First-principles data

According to PBE0-D3(BJ), the gas-phase reaction WCl5(OEt) → WCl5 + OEt (remark: not checked against measurements; spin-orbit coupling is treated only roughly) has a bond dissociation enthalpy (BDE) at 298 K of 259.6 kJ mol⁻¹ and a reaction entropy at 298 K and 1 bar of 193 J/(mol K).